Ti6InSb2 (space group P-62m, #189); r²SCAN+SOC; density of states within about 0.2 eV of the Fermi level: 0.530 states/eV per atom
CaScSeS (space group R3m, #160); r²SCAN+SOC; density of states within about 0.2 eV of the Fermi level: 0.452 states/eV per atom; mean Fermi velocity: 4.732 10⁵ m/s
Ca2Pt2Ga (space group Immm, #71), keeping the Ca2Pt2Sn lattice; DFT-r2SCAN; density of states within about 0.2 eV of the Fermi level: 0.442 states/eV per atom; Drude plasma energy (mean over directions): 4.718 eV; resistivity times mean free path, ρλ (mean over directions): 15.28 10⁻¹⁶ Ω m²
Sc4InAl (space group P-6m2), +3% shear strain between [0001] and [1-100]; BEEF-vdW; density of states within about 0.2 eV of the Fermi level: 1.393 states/eV per atom; energy relative to the unstrained cell: 2.768 meV/atom; shear stress: 1.325 GPa